Computed values

fragmentation of surface-bound Al(CH3)3 into Al(CH3)2 and CH3 adsorbates on Al-terminated Al3Ta(110) after preadsorption of 17.9 × 10¹⁴ Ta atoms/cm², periodic surface cell of 1.4 square nanometres; optB88-vdW//rev-vdW-DF2 (remark: the same calculation in rev-vdW-DF2 missed its lab check on clean surfaces' barriers; no saddle, as the path falls straight to the products); energy at the proposed path's maximum minus that of the non-interacting adsorbed products: 1.03 eV; apparent barrier along the proposed path, referenced to the gas-phase reactant: -2.67 eV
Pd-for-Ta substitution in amorphous Ta4N5, mean value over the sites sampled; RPBE on r²SCAN geometries (remark: not checked against measurements; a learned potential made the glass; some hops differ from the host atom's; only 1 site gave a value; sites were chosen for an easy hop of the host's atom); Q − Q_self for the vacancy hop, with Ta as the self-diffusing atom (barrier difference less binding): 0.16 eV
Q³ α-cristobalite SiO2(101) surface (4.9 SiOH nm⁻²), band of the Si-O stretch of OH bonded to Si (the lower in wavenumber of 2 such; one mode per cell) at the reacting site before the step O-Hf(C5H5)(NMe2)2* → O-HfH(C5H5)(NMe2)* + MeN=CH2 (earlier: HfCp(NMe2)3 binds at O-H and loses NMe2 as HNMe2), slab model with a cell area of 1.6 nm²; DFT (PBEsol) (remark: not checked against measurements); out-of-plane IR intensity per cell: 33 km/mol
ordered GeSe0.75S0.25 [P-1, No. 2], tin on the germanium site, ordered alloy, 2i site coordinated by 1 S and 2 Se, mean distance 2.53 Å; r²SCAN+rVV10 with HSE06 band edges; single stable charge state of the dopant: 0.00 e
Ge-O bond scission in GeF3-OSi(OH)3 (Ge silicate cluster model) by aqueous HF in the presence of H3O⁺, associative reaction path, 1 M etchant as a preformed complex, 3 added explicit waters; ωB97M-V/SMD//B3LYP-D4 (remark: this method missed its lab check); electronic energy of the reactant complex relative to the isolated reactants: -43.3 kJ/mol; ΔEel (separated reactants → INT1 adduct): -99.3 kJ/mol; electronic energy of the second transition state (formation of the Ge–O bond) with respect to the isolated reactants: -84.3 kJ/mol; ΔE_elec of INT2 (adduct) vs. separated reactants: -116.7 kJ/mol; electronic energy ΔE of the third TS (transfer of H) measured from the isolated reactants: -97.1 kJ/mol; IM3 adduct electronic energy (vs. free reactants): -118.7 kJ/mol
β-gallium oxide, palladium on the gallium site, charge -1, spin 1, on the Ga site with 6 O at a mean 2.00 Å, about Cs symmetry; PBEsol on HSE06 geometries; sum of Ga atomic spin populations: 0.05 electrons; sum of O atomic spin populations: 0.69 electrons; sum of Pd atomic spin populations: 1.26 electrons
Cu(dmap)2 adsorbed on Al-terminated θ-CuAl2(001) precovered with 10.9 O per nm², 1.83 nm² cell, dmap: 1-dimethylamino-2-propoxide; rev-vdW-DF2 (remark: the surface itself rearranges; the layer rearranges into a higher form than its reference, and a lower one may exist; an adsorbed state may be short-lived; it may split as it lands; the layer has a lower arrangement that the search missed); d_min(Cu–Al), adsorbate Cu to surface Al: 2.76 Å; d_min(O–Al), adsorbate O to surface Al: 1.77 Å; d_C–C of the adsorbed species: 1.53 Å; longest intra-adsorbate C-O bond length: 1.42 Å; longest intra-adsorbate Cu-N bond length: 2.32 Å; longest intra-adsorbate C-N bond length: 1.49 Å
bare monoclinic HfO2(001), surface Hf atom (bonded to 4 O, and to C of the adsorbate; 0.8 Å below the adsorbate-free surface's top heavy atom) beside intact adsorbed C2H4, coverage 0.95 per nm²; PBEsol ΔSCF on r²SCAN+rVV10 geometries (remark: its lab check passed, but had no case like this; the surface is metastable, as it has a lower form; its calibration, in a metal, may not carry over; a bond of the surface opens; less sure for a transition metal in a compound); Hf 4f7/2 binding energy (referenced to the vacuum level of the adsorbate-free surface, calibrated to one measured line): 21.51 eV
CH4 on 1 ML OH-capped Si(111) (one OH atop each top Si), adsorbed without dissociation, 0.87/nm²; RPBE-D3//r²SCAN+rVV10 (remark: not checked against measurements; an idealized termination); electronic adsorption energy ΔE_ads, exothermic negative: -0.14 eV
amorphous form of In2O3, O atom (bonded to 4 In; 3.99 Å from the defect) at interstitial H (charge -1; as a hydroxyl; nearest metals In at 2.6 Å, In at 2.7 Å, In at 2.8 Å, In at 2.8 Å and In at 2.9 Å); r2SCAN meta-GGA (remark: such values missed their lab check; a learned potential made the glass; metals trap two of the electrons, and in HSE06 such forms are almost never as stable as charge +1; includes a lasting rearrangement of the glass); ¹⁷O quadrupolar coupling constant C_Q: -1.59 MHz; quadrupolar asymmetry parameter ηQ: 0.60
hexagonal gallium nitride, fluorine interstitial defect adjacent to iron on the gallium site, charge -1, spin 5/2, about Cs symmetry, nucleus: F with 1 Fe at 1.95 Å and 2 Ga at 1.99 Å, part of the defect, 1.95 Å from the atom with the most spin; HSE06 hybrid DFT (remark: in a test radical the isotropic part was over 25% off the all-electron value); ¹⁹F isotropic hyperfine interaction A_iso: 71.8 MHz; axial component b of the fluorine-19 hyperfine interaction (A∥ = a_iso + 2b): 27.9 MHz
reaction HfHCp(NH)* → HfH(NH)* + (Cp)* on Hf/N-terminated HfN(100); harmonic transition-state theory on optB88-vdW//rev-vdW-DF2 (remark: the same calculation in rev-vdW-DF2 missed its lab check on barriers; the saddle has no imaginary mode on a rigid slab; a much lower path may exist; DFT didn't follow the whole path); log10 kf(200 °C) in s⁻¹: -2.9; log10 kf(300 °C) in s⁻¹: -0.1; log10 kf(400 °C) in s⁻¹: 1.8; log10 of the site-normalized backward rate constant in s⁻¹ at unit coverages, 300 °C: 6.5